Simulation summary

Within LDA, monoclinic CdSnI3Br (No. 8) (remark: doubtful: it includes the strain energy of another functional's geometry) is found to have an energy of formation of -0.89 eV per atom. A 2D sheet of rhombohedral InGaSe2 (No. 160) (layer count 1) was studied in PBE+D3(BJ) (remark: doubtful), where its electron affinity equals 4.40 eV.